DFT results

PET-MAD-S 1.6 (machine-learned potential) predicts that vanadium tungsten silicide (VW2Si6) in I4/mmm, tetragonal has a bulk elastic modulus of 202 GPa.
hybrid DFT (HSE06) predicts that YNiSiN in P4/nmm, tetragonal has a theoretical energy gap of 0.00 eV.
hybrid DFT (HSE06) gives a Tl atom occupying an In lattice site (Tl_In) in intermetallic Hf2Au2In in P42/mnm, tetragonal (1 in 8) a density of states N(E) averaged over approximately E_F ± 0.4 eV of 0.410 states/eV per atom.
r2SCAN+rVV10 gives a Mn atom occupying a Sn lattice site (Mn_Sn) in 2H-SnS2 in P-3m1, trigonal (1 in 9) a total spin moment per cell of 3 μ_B and a maximum local spin moment of 3.211 μ_B.
hybrid DFT (HSE06) predicts that the (110) surface of rutile VO2 in P42/mnm (6.4 Å film) (remark: doubtful: it includes the strain energy of another functional's geometry) has a γ_surf of -0.02 J/m^2.
PET-OMat-S (machine-learned potential) predicts that a (11-20)-oriented surface of lutetium scandium oxide (LuScO2) in R-3m, rhombohedral (8.6 Å film) has a γ_surf of 0.99 J/m^2.
DFT (r2SCAN) predicts that intermetallic CoAu2AgIn in P3m1, trigonal has a density of states N(E) averaged over approximately E_F ± 0.2 eV of 0.372 states/eV per atom, a spin polarisation of the electronic states near the Fermi level of -22.11 % and a maximum local spin moment of 1.988 μ_B.
DFT (r2SCAN) predicts that strontium palladium silicide (SrPd4Si) in Pmma, orthorhombic has a unit cell dimension a of 7.895 Å, a lattice constant b of 3.823 Å and a lattice parameter c of 7.159 Å.